Simulation summary

| crystal | space group | theory | result |
|---|---|---|---|
| LaPt2Ge2 | I4/mmm | PBEsol | density of states within about 0.2 eV of the Fermi level 0.633 states/eV per atom |
| BaCaMo4O8 | Amm2 | HISS+SOC | calculated band gap 0.00 eV |